Simulation summary

| Crystal | System | Method | Remark | Isotropic Si-29 hyperfine coupling of the atom with the most spin (charge state +1) [MHz] |
|---|---|---|---|---|
| vacancy on the Si site near the interface of the HfO<sub>2</sub>/SiO<sub>2</sub> layers on Si(001) | Si side of interface 1 (upper Si(001) face adjoining SiO<sub>2</sub>), depth 1.7 Å, site with 4 Si neighbors | DFT-HSE06 | one site in one model; the defect moves or rebonds away from this site; this method missed its lab check | -272.4 |